Simulation summary

[PBEsol] OH-terminated amorphous SiO2 (4.1 OH nm⁻²), band of the bend of OH bonded to Si (the highest in wavenumber of 3 such; one mode per cell) at the reacting site before the step O-H* + Si(nPr)(OMe)3 → O-Si(OMe)3* + C3H8, 1.5 nm² cell (remark: such values missed their lab check in r2SCAN+rVV10; one small patch, and a learned potential made the glass): harm. freq. = 1176 1/cm
[r2SCAN] wurtzite gallium mononitride, Mg-for-Ga substitution, charge -1, C3v symmetry, local vibrational mode: the highest of 2, 2-fold degenerate, in a phonon gap (remark: its lab check passed, but had no case like this): harm. freq. = 373 1/cm, harmonic vibrational wavenumber (fewer displacements, as in the comparison of functionals) = 375 1/cm, vibrational frequency in the harmonic approximation with magnesium-26 rather than magnesium-24 in the defect center = 367 1/cm
[RPBE at r2SCAN's lattice] zincblende Si0.5Ge0.5 in F-43m, defect pair of a B-for-Ge substitution and a vacant Si site, an ordered alloy, charge 0, C3v symmetry, local vibrational mode: the 3rd highest of 3, 2-fold degenerate, in a phonon gap (remark: its lab check passed, but had no case like this; may depend on the cell's size and k-points): harm. freq. = 272 1/cm
[PBEsol] Ru(0001) with no preadsorbed species, band of the C-H stretch of CH3 bonded to three Ru (one mode per cell) at the reacting site after the step AlMe2(OiPr) → AlMe(OiPr)* + Me*, 1.0 nm² cell (remark: such values missed their lab check in r2SCAN+rVV10; the product may have lower forms): harm. freq. = 2707 1/cm